First-principles data

1. SrCuScTe3 [Cmcm]: r²SCAN density 5.71 g/cm³, energy above competing phases -6 meV/atom, cohesive energy 4.06 eV/atom
2. LiHgO [I4/mmm]: r²SCAN density 7.27 g/cm³, energy above competing phases 32 meV/atom, cohesive energy 2.83 eV/atom
3. TlSe-type thallium indium disulfide: r²SCAN density 6.09 g/cm³, energy above competing phases 18 meV/atom, cohesive energy 3.27 eV/atom
4. Ba2CoAsO6 [R-3m]: r²SCAN density 6.42 g/cm³, energy above competing phases 117 meV/atom, cohesive energy 5.04 eV/atom, states at Fermi level 0.29 per eV per atom